| crystal | space group | theory | computed band-gap energy [eV] |
|---|---|---|---|
| nickel germanide (NiGe) | P4/nmm | r2SCAN meta-GGA | 0.0 |